AM05 predicts that TaNbN2 [No. 69] has a V/N of 12 A^3/atom.